HSE06 predicts that a Zn atom occupying a Si lattice site in alpha-quartz silica (total spin moment of 2 μB in the +2 charge state and 1 μB in the +1 charge state) (remark: it has rearranged away from the named sites; the same atoms are lower as another defect; the spin is unsure; from an extrapolated curve; such values missed their lab check) has an E_rel (q = +2, from the q = +1 geometry) of 1.38 eV and an electron–phonon coupling strength (Huang–Rhys factor) in charge state +2, from the geometry of charge state +1 of 50.
HSE06 gives interstitial Ti in β-silicon nitride (total spin moment of 2 μB in the +2 charge state and 3 μB in the +1 charge state) (remark: such values missed their lab check) an E_rel (q = +2, from the q = +1 geometry) of 0.51 eV, an electron–phonon coupling strength (Huang–Rhys factor) in charge state +2, from the geometry of charge state +1 of 5.5, an effective vibrational quantum ħΩ at charge +2 along the generalized coordinate Q between charge states +2 and +1 of 79 meV, an E_rel (q = +1, from the q = +2 geometry) of 0.50 eV, an electron–phonon coupling strength (Huang–Rhys factor) in charge state +1, from the geometry of charge state +2 of 5.4 and an effective vibrational quantum ħΩ at charge +1 along the generalized coordinate Q between charge states +2 and +1 of 76 meV.